First-principles data

We ran Tersoff (force field) on CSi (P3m1, no. 156) and found that its lowest optical phonon at the zone centre (negative if imaginary) is 194.1 cm⁻¹.